Computed values

r²SCAN+rVV10 run on initially bare Si(111), with adatoms and rest atoms (2×2), after adsorbing 5.2 I per nm², 1.53 nm² cell (remark: a rebuilt layer, which a real surface needn't reach; from a provisional projection) finished: average ICOHP of the I-Si bonds for added I coordinated to 1 Si = -5.15 eV, average covalent bond order ICOBI between I and Si for newly added I bonded to 1 Si = 0.92